DFT results

Task: estimate the DFT-LDA result for FePtNi6 (Pmm2) (+0.5% biaxial strain in the (001) plane).
Answer: computed band gap 0.0 eV